PBEsol gives Al2 O6 Pb1 Sr1 (Fm-3m) (remark: doubtful: the cell and its end members may not have kept one structure) an energy of mixing from SrAlO3 and PbAlO3 in the Pm-3m structure of -6.385 meV/atom.